{"formula": "LaPdSi2", "sg": "Cmcm", "xc": "r²SCAN", "density [g/cm³]": 6.356, "mean distance to the nearest neighbour [Å]": 2.645, "lattice constant a [Å]": 4.349, "lattice constant b [Å]": 17.08, "lattice constant c [Å]": 4.242, "mean distance from the Si site to its first shell of neighbours [Å]": 2.456}
{"formula": "FeIr3Nb4", "sg": "I4/mmm, tetragonal", "xc": "GGA-PBEsol", "density [g/cm³]": 13.74, "mean distance to the nearest neighbour [Å]": 2.728, "lattice constant a [Å]": 4.022, "lattice constant c [Å]": 15.01, "mean distance from the Nb site to its 14 nearest neighbours [Å]": 2.920}
{"formula": "Nb4SSe6Te", "sg": "Cm, monoclinic", "xc": "r2SCAN+D3(BJ)", "density [g/cm³]": 6.157, "mean distance to the nearest neighbour [Å]": 2.573, "lattice constant a [Å]": 26.56, "lattice constant b [Å]": 3.471, "lattice constant c [Å]": 6.018, "β of the conventional cell [°]": 102.3}
{"formula": "AlLa2LuO6", "sg": "Pm, monoclinic", "xc": "GGA-PBEsol", "density [g/cm³]": 5.883, "mean distance to the nearest neighbour [Å]": 2.019, "lattice constant a [Å]": 5.847, "lattice constant b [Å]": 3.843, "lattice constant c [Å]": 7.726, "β of the conventional cell [°]": 110.6}
{"formula": "GaRh", "sg": "P213, cubic", "case": "under biaxial strain of -1% in the (001) plane", "xc": "r²SCAN", "density [g/cm³]": 10.31, "mean distance to the nearest neighbour [Å]": 2.511, "shortest distance from Ga to its first shell of neighbours [Å]": 2.511, "longest distance from Ga to its first shell of neighbours [Å]": 3.003, "strain normal to the (001) plane [%]": 1.006}
{"formula": "Cu5F8In", "sg": "R-3m, rhombohedral", "xc": "r²SCAN", "density [g/cm³]": 5.311, "mean distance to the nearest neighbour [Å]": 2.066, "lattice constant a [Å]": 5.977, "mean distance from the Cu site to its first shell of neighbours [Å]": 2.210}
{"formula": "Cs3H2F", "sg": "Immm", "xc": "HSE", "density [g/cm³]": 3.779, "mean distance to the nearest neighbour [Å]": 3.096, "lattice constant a [Å]": 4.419, "lattice constant b [Å]": 6.267, "lattice constant c [Å]": 13.32, "shortest distance from Cs to another atom [Å]": 3.057}
{"formula": "Ag2Au4GaInMg4", "sg": "P2/m, monoclinic", "xc": "r²SCAN", "density [g/cm³]": 9.962, "mean distance to the nearest neighbour [Å]": 2.766, "lattice constant a [Å]": 5.672, "lattice constant b [Å]": 4.566, "lattice constant c [Å]": 8.274, "β of the conventional cell [°]": 90.54}
{"formula": "Au5Fe2Si", "sg": "Pbam, orthorhombic", "xc": "r²SCAN", "remark": "not the ground state", "density [g/cm³]": 14.49, "mean distance to the nearest neighbour [Å]": 2.617, "lattice constant a [Å]": 5.701, "lattice constant b [Å]": 10.76, "lattice constant c [Å]": 4.204, "mean distance from the Au site to its first shell of neighbours [Å]": 2.878}
{"formula": "S2Se2Te2Zr3", "sg": "P3m1, trigonal", "case": "ordered, space group P3m1, 17% unlike pairs", "xc": "r2SCAN+D3(BJ)", "density [g/cm³]": 5.272, "mean distance to the nearest neighbour [Å]": 2.686, "lattice constant a [Å]": 3.801, "lattice constant c [Å]": 37.80}
{"formula": "AuCuO", "sg": "P21/m, monoclinic", "xc": "r²SCAN", "density [g/cm³]": 10.13, "mean distance to the nearest neighbour [Å]": 1.917, "lattice constant a [Å]": 4.523, "lattice constant b [Å]": 6.457, "lattice constant c [Å]": 6.235, "β of the conventional cell [°]": 95.00}
{"formula": "CaCl4Ge", "sg": "C2/m, monoclinic", "xc": "r2SCAN+rVV10", "density [g/cm³]": 2.675, "mean distance to the nearest neighbour [Å]": 2.684, "lattice constant a [Å]": 13.41, "lattice constant b [Å]": 3.975, "lattice constant c [Å]": 6.903, "β of the conventional cell [°]": 120.9}